Computed values

HSE06 hybrid DFT predicts that Co$_{3}$Si(0 1 0) [Cmcm] (slab thickness = 11.0 Å) (remark: doubtful: it includes the strain energy of another functional's geometry) has a surface energy of 0.73 J/m².
DFT (PBEsol) predicts that the (110) surface of MgTiTa [P4/nmm] (9.2 Å film) has a surface energy of 1.75 J/m².
r2SCAN meta-GGA gives Hf$_{6}$PdGa$_{2}$(10$\bar{1}$0) [P$\bar{6}$2m] (slab thickness = 13.5 Å) a density of states within about 0.2 eV of the Fermi level of 0.959 states/eV per atom.
r2SCAN meta-GGA predicts that Ni$_{3}$Au$_{2}$CuSn$_{6}$(10$\bar{1}$0) [P$\bar{3}$1m] (slab thickness = 18.3 Å) has a work function of 4.61 eV.
HSE06 hybrid DFT predicts that a neutral Pb-on-Se antisite (site 1 of 2) in ordered PbSe$_{0.6}$Te$_{0.4}$ [Immm] (30-atom simulation cell, with respect to the elemental phases) (remark: doubtful: it includes the strain energy of another functional's geometry) has a formation energy of 2.98 eV.
HSEsol predicts that Sr$_{2}$NbO$_{4}$(1 0 0) [I4/mmm] (slab thickness = 6.0 Å) has a density of states within about 0.2 eV of the Fermi level of 0.266 states/eV per atom.
PET-OMat-S (machine-learned potential) gives Pd$_{4}$Te(0 1 0) [Fdd2] (slab thickness = 13.2 Å) a surface energy of 0.62 J/m².
r2SCAN meta-GGA predicts that Rb2Na3Br5 [C2/m] has a formation energy of -1.95 eV per atom.
r2SCAN meta-GGA gives a neutral P-site vacancy (site 3 of 7) in Ga$_{5}$Al$_{2}$P$_{7}$ [R3m] (supercell of 42 atoms) (remark: doubtful) a calculated widest gap near the Fermi level of 0.665 eV.
HISS gives HfCrSi [Pnma] a density of states within about 0.4 eV of the Fermi level of 0.234 states/eV per atom.
HSE06 hybrid DFT predicts that CdSiPAs(0 1 0) [Cc] (slab thickness = 12.2 Å) has a surface energy of 0.68 J/m².
mBEEF predicts that a neutral O vacancy (6-fold site) in Pm2O3 [P-3m1] (30-atom cell, O-rich) (remark: doubtful: it includes the strain energy of another functional's geometry) has a formation energy of 6.47 eV.
DFT (PBEsol) predicts that a neutral P-site vacancy (site 1 of 4) in ordered AlP$_{0.625}$Sb$_{0.375}$ [Amm2] (supercell of 32 atoms) (remark: doubtful) has a net spin moment of the cell of 0.329 μB and a largest spin moment on one atom of 0.040 μB.
HSE06 hybrid DFT gives a neutral native Sr interstitial in SrPtNiGa$_{2}$ [P4/nmm] (30-atom simulation cell, with respect to the elemental phases) (remark: doubtful: it includes the strain energy of another functional's geometry) a formation energy of 3.65 eV.
LC-ωPBE predicts that NaBS2 [R-3c] has a calculated widest gap near the Fermi level of 8.568 eV and a calculated gap between filled and empty levels of 8.568 eV.
DFT (PBEsol) predicts that CdHg$_{2}$S$_{3}$(1 0 0) [Cmc2$_{1}$] (slab thickness = 18.6 Å) has an ionization energy of 5.62 eV.
HSE06 hybrid DFT gives Pd incorporated on the Sc sublattice in thortveitite (scandium disilicate) [C2/m] (Pd doping level: 10%) a lattice constant a of 6.510 Å, a lattice constant b of 8.495 Å, a lattice constant c of 4.687 Å, a mean distance from the doped site to its 6 nearest neighbours of 2.132 Å and a change in volume per atom of -0.121 %.
HSE06 hybrid DFT gives a neutral Al-site vacancy in Y$_{3}$IrNi$_{2}$Al$_{3}$ [P31m] (supercell of 27 atoms) a density of states within about 0.4 eV of the Fermi level of 0.581 states/eV per atom.
DFT (PBEsol) predicts that YMnSiN [P4/nmm] (remark: without LO-TO splitting) has a highest zone-center phonon of 811 cm⁻¹.
AM05 gives Sc$_{2}$Co$_{3}$Al [R$\bar{3}$m] a density of states within about 0.4 eV of the Fermi level of 1.254 states/eV per atom.
r2SCAN meta-GGA predicts that Sc5Si2Te2 [Cmce] has a lattice constant a of 14.35 Å, a lattice constant b of 7.316 Å, a lattice constant c of 7.331 Å, a density of 4.628 g/cm³, a mean distance to the nearest neighbour of 2.795 Å and a shortest distance between two atoms of 2.701 Å.
DFT (PBEsol) predicts that In$_{2}$Ga$_{4}$BP$_{7}$ [Cm] (remark: doubtful: it relaxed to a cell whose proportions differ from the given one's by over 8%) has a calculated widest gap near the Fermi level of 0.614 eV and a calculated gap between filled and empty levels of 0.614 eV.
r2SCAN+D3(BJ)-ATM+SOC predicts that Si incorporated on the C sublattice in Mo$_{2}$GaC MAX phase [P6$_{3}$/mmc] (sublattice concentration 1/8) has a substitution energy of 2.13 eV.
r2SCAN meta-GGA predicts that a neutral I-site vacancy in Cd$_{4}$AsSe$_{2}$I [I$\bar{4}$2m] (32-atom simulation cell, with respect to the elemental phases) has a formation energy of 3.23 eV.